DFT results

Ag3Hg2In3Te8 [P-4], pair: Ag Hg | PET-MAD scaled to r2SCAN+rVV10, in a cluster expansion on structures that the potential relaxed and DFT didn't (remark: or higher) | onset temperature of the fully disordered phase (DFT-scaled ML-potential cluster expansion): 4000 K